Simulation summary

Compound; Space group; Case; Theory; max. displacement of host atoms [Å]
Pb7S2Te5; C2/m; neutral S interstitial, 42-atom cell; DFT-PBEsol; 1.020
rhombohedral BiSbSTe₂; R3m; neutral tellurium self-interstitial, 35-atom supercell; PBE+D3(BJ); 3.047